First-principles data

[PBEsol (partly with r2SCAN force constants) + T-matrix and Boltzmann transport] β-Ga2O3 in C2/m, Pt on Ga's site, octahedral Ga site, charge +1, no free-carrier scattering, 1e20 defects/cm³ (remark: the same calculation in r2SCAN missed its lab check on dopants that give free carriers; the defect's scattering is probably a little low; the longest shear waves are probably too slow): mean phonon scattering rate at 1 THz due solely to defect-induced IFC changes = 0.16 ns⁻¹
[PBEsol (partly with r2SCAN force constants) + T-matrix and Boltzmann transport] 3C-silicon carbide in F-43m, Zn_C, q = +1, S = 3/2, without phonon–carrier scattering, n_def = 1×10²⁰ cm⁻³ (remark: the same calculation in r2SCAN missed its lab check on dopants that give free carriers; the defect's scattering is probably a little low; leaves out scattering by the defect's spin or reorientation; from a small supercell, whose images affect the defect strongly): mean phonon scattering rate at 2 THz due solely to defect-induced IFC changes = 0.25 ns⁻¹, mean phonon scattering rate at 3 THz due solely to defect-induced IFC changes = 1.5 ns⁻¹, mean phonon scattering rate at 4 THz due solely to defect-induced IFC changes = 7.5 ns⁻¹, mean phonon scattering rate at 6 THz due solely to defect-induced IFC changes = 250 ns⁻¹, mean phonon scattering rate at 8 THz due solely to defect-induced IFC changes = 140 ns⁻¹, mean phonon scattering rate at 12 THz due solely to defect-induced IFC changes = 110 ns⁻¹
[PBEsol (partly with r2SCAN force constants) + T-matrix and Boltzmann transport] gallium nitride, Fᵢ, defect charge -1, concentration 1e20 cm⁻³, carrier-phonon scattering not included (remark: the same calculation in r2SCAN missed its lab check on dopants that give free carriers; the defect's scattering is probably a little low): mean phonon scattering rate at 1 THz due solely to defect-induced IFC changes = 0.059 ns⁻¹, mean phonon scattering rate at 1.5 THz due solely to defect-induced IFC changes = 0.29 ns⁻¹, mean phonon scattering rate at 2 THz due solely to defect-induced IFC changes = 0.87 ns⁻¹, mean phonon scattering rate at 3 THz due solely to defect-induced IFC changes = 4.0 ns⁻¹, mean phonon scattering rate at 4 THz due solely to defect-induced IFC changes = 16 ns⁻¹, mean phonon scattering rate at 6 THz due solely to defect-induced IFC changes = 29 ns⁻¹
[HSE06 (partly with r2SCAN force constants) + T-matrix and Boltzmann transport] ZnInGaO4 in R3m, Fe on In's site, ordered model, neutral, 5 unpaired electrons, 1e20 defects/cm³ (remark: the same calculation in r2SCAN missed its lab check; leaves out scattering by the defect's spin or reorientation; the real, disordered material conducts heat much less well): mean phonon scattering rate at 0.5 THz due solely to defect-induced IFC changes = 0.0022 ns⁻¹, mean phonon scattering rate at 1 THz due solely to defect-induced IFC changes = 0.035 ns⁻¹, mean phonon scattering rate at 1.5 THz due solely to defect-induced IFC changes = 0.18 ns⁻¹, mean phonon scattering rate at 2 THz due solely to defect-induced IFC changes = 0.54 ns⁻¹, mean phonon scattering rate at 3 THz due solely to defect-induced IFC changes = 14 ns⁻¹, mean phonon scattering rate at 4 THz due solely to defect-induced IFC changes = 24 ns⁻¹
[PBEsol (partly with r2SCAN force constants) + T-matrix and Boltzmann transport] aluminum antimonide, Mg_Al, defect charge -1, concentration 1e20 cm⁻³, carrier-phonon scattering not included (remark: the same calculation in r2SCAN missed its lab check on dopants that give free carriers; the defect's scattering is probably a little low): mean phonon scattering rate at 0.5 THz due solely to defect-induced IFC changes = 0.049 ns⁻¹, mean phonon scattering rate at 1 THz due solely to defect-induced IFC changes = 1.5 ns⁻¹, mean phonon scattering rate at 1.5 THz due solely to defect-induced IFC changes = 67 ns⁻¹, mean phonon scattering rate at 2 THz due solely to defect-induced IFC changes = 41 ns⁻¹, mean phonon scattering rate at 3 THz due solely to defect-induced IFC changes = 10 ns⁻¹
[HSE06 (partly with r2SCAN force constants) + T-matrix and Boltzmann transport] carbon in Fd-3m, Au_C, neutral charge state, spin moment 3 μ_B, defect density 1×10²⁰ cm⁻³ (remark: the same calculation in r2SCAN missed its lab check; leaves out scattering by the defect's spin or reorientation; from a small supercell, whose images affect the defect strongly): mean phonon scattering rate at 4 THz due solely to defect-induced IFC changes = 0.21 ns⁻¹, mean phonon scattering rate at 6 THz due solely to defect-induced IFC changes = 1.1 ns⁻¹, mean phonon scattering rate at 8 THz due solely to defect-induced IFC changes = 4.2 ns⁻¹, mean phonon scattering rate at 12 THz due solely to defect-induced IFC changes = 63 ns⁻¹, mean phonon scattering rate at 16 THz due solely to defect-induced IFC changes = 160 ns⁻¹, mean phonon scattering rate at 24 THz due solely to defect-induced IFC changes = 100 ns⁻¹
[PBEsol (partly with r2SCAN force constants) + T-matrix and Boltzmann transport] indium phosphide, Ag_In, defect charge -2, concentration 1e20 cm⁻³, carrier-phonon scattering not included (remark: the same calculation in r2SCAN missed its lab check on dopants that give free carriers; the defect's scattering is probably a little low; the change in the bonds probably reaches beyond the atoms calculated): mean phonon scattering rate at 0.5 THz due solely to defect-induced IFC changes = 0.033 ns⁻¹, mean phonon scattering rate at 1 THz due solely to defect-induced IFC changes = 1.1 ns⁻¹, mean phonon scattering rate at 1.5 THz due solely to defect-induced IFC changes = 28 ns⁻¹, mean phonon scattering rate at 2 THz due solely to defect-induced IFC changes = 39 ns⁻¹, mean phonon scattering rate at 3 THz due solely to defect-induced IFC changes = 3.2 ns⁻¹
[HSE06 (partly with r2SCAN force constants) + T-matrix and Boltzmann transport] zinc-blende Ge₀.₅Si₀.₅, Nᵢ, ordered structure, -1 charge state, defect concentration 1×10²⁰ cm⁻³, electron-phonon scattering neglected (remark: the same calculation in r2SCAN missed its lab check on dopants that give free carriers; from a small supercell, whose images affect the defect strongly; the real, disordered material conducts heat much less well): mean phonon scattering rate at 0.5 THz due solely to defect-induced IFC changes = 0.025 ns⁻¹, mean phonon scattering rate at 1 THz due solely to defect-induced IFC changes = 0.46 ns⁻¹, mean phonon scattering rate at 1.5 THz due solely to defect-induced IFC changes = 3.5 ns⁻¹, mean phonon scattering rate at 2 THz due solely to defect-induced IFC changes = 27 ns⁻¹, mean phonon scattering rate at 3 THz due solely to defect-induced IFC changes = 70 ns⁻¹, mean phonon scattering rate at 4 THz due solely to defect-induced IFC changes = 57 ns⁻¹